HfZrS3Te (P3m1), As substituting for S (site 3 of 3), 16.7% As; SCAN; density of states within about 0.4 eV of the Fermi level 0.299 states/eV per atom
SnGe5Si2 (R3m), Sb substituting for Si (next to 1 Si and 3 Sn), 12.5% Sb; DFT (LDA); density of states within about 0.4 eV of the Fermi level 0.113 states/eV per atom